Computed values

When a free-standing 2D crystal of monoclinic WMoS₃Se (Pm) (2 layers) is calculated with HSE06@PBE (remark: doubtful), the CBM depth below vacuum is 4.02 eV.
When the point defect Cl_Se (next to 3 Mo) in trigonal NbMoS₂Se₂ (P3m1) (1 in 8) is calculated with rev-vdW-DF2 (remark: doubtful: the average over energy may be far from the value at the Fermi level itself, and can even change the other way), the electronic density of states near the Fermi level (within about 0.4 eV) is 0.449 states/eV per atom.
We ran DFT (PBEsol) on a neutral Sr vacancy in SrAg4AsSb (R3m) (28-atom cell) and found that its electronic density of states near the Fermi level (within about 0.4 eV) is 0.222 states/eV per atom.
We ran DFT (PBEsol) on Ga substituting for Pt (next to 3 S and 3 Se) in a sheet of Pt4S4TeSe3 (25% Ga) (remark: doubtful) and found that its vacuum work function is 6.14 eV.
We ran BLYP on hexagonal WSiC₂ (P6₃mc) (remark: doubtful: it includes the strain energy of another functional's geometry) and found that its formation energy per atom is 0.19 eV per atom.
When LiAgF2 (I-42d) is calculated with r2SCAN meta-GGA (remark: doubtful: it includes the strain energy of another functional's geometry), the formation energy per atom is -2.11 eV per atom.
We ran DFT-LDA on a tetragonal Cd₃STe₂(100) slab (I4̄m2) (4.5 Å film) and found that its CBM depth below vacuum is 3.89 eV.
We ran DFT (PBE) on the (101) facet of tetragonal Mo₂Co intermetallic (I4/mcm) (9.2 Å film) and found that its electronic density of states near the Fermi level (within about 0.2 eV) is 1.217 states/eV per atom.
We ran SevenNet-0 (machine-learned potential) on a cubic ZrN(110) slab (9.8 Å film) and found that its surface energy is 2.06 J/m2.
We ran DFT-LDA on orthorhombic MgCdZnHgTe₄ (Aem2) (remark: doubtful: it includes the strain energy of another functional's geometry) and found that its formation energy per atom is -0.40 eV per atom.
When the (110) surface of SnGeSSe (Pmc21) (14.6 Å film) is calculated with DFT (PBEsol), the theoretical band-gap energy is 0.72 eV.
We ran DFT (PBE) on the neutral point defect Inᵢ in monoclinic ordered In₀.₅Al₀.₅N (Cm) (36-atom cell, from the pure elements) and found that its formation energy is 7.65 eV.
We ran HSE06@PBE on a monoclinic Ga₃AlAs₃Sb(010) slab (Cm) (6.1 Å film) and found that its CBM depth below vacuum is 4.64 eV.
When a neutral Ga vacancy in Mn6InGaC2 (Fm-3m) (40-atom cell) is calculated with DFT (PBEsol), the electronic density of states near the Fermi level (within about 0.4 eV) is 0.867 states/eV per atom, the DOS spin polarization near EF is -20.48 %, the total magnetic moment per cell is 38.97 μ_B and the largest local spin magnetic moment μ_spin is 1.859 μ_B.
We ran MACE-MPA-0 (machine-learned potential) on tetragonal LaSc intermetallic (P4/mmm) (remark: doubtful: the cell and its end members may not have kept one structure) and found that its mixing enthalpy (reference states: La and Sc, both in space group Fm3̄m) is 30.46 meV atom⁻¹.
We ran DFT (PBE) on L10 NiCu (P4/mmm) and found that its ⟨vF⟩ is 2.812 10⁵ m/s.